Q: What does rev-vdW-DF2 give for the reaction Ru(dmpd)2* → Ru(dmpd)* + dmpd* on Ru(10-15) (dmpd: 2,4-dimethylpentadienyl) (remark: this method missed its lab check; DFT didn't follow the whole path)?
A: The barrier height from the adsorbed reactant to the transition state is 0.18 eV and the ETS − E(gas-phase reactant) is -4.50 eV.

Q: What does optB88-vdW//rev-vdW-DF2 give for the reaction MoO2I2* → MoOI2* + O* on Mo(110) (remark: the same calculation in rev-vdW-DF2 missed its lab check; it probably has a faster way to split)?
A: The barrier height from the adsorbed reactant to the transition state is 0.40 eV and the ETS − E(gas-phase reactant) is -5.74 eV.